DFT results

According to DFT-PBEsol, the (110) face of rock-salt ZnO in No. 225 (10.7 Å slab) (remark: doubtful: it includes the strain energy of another functional's geometry) has a γ<sub>surf</sub> of 1.63 J/m².
According to DFT-PBEsol, the (010) face of monoclinic Cs<sub>4</sub>PdNiSb<sub>4</sub> in No. 12 (15.1 Å slab) (remark: doubtful: the cells may differ in a second way, such as a distortion that only some of them made, so their differences needn't come from the stated change) has a γ<sub>surf</sub> of 0.18 J/m².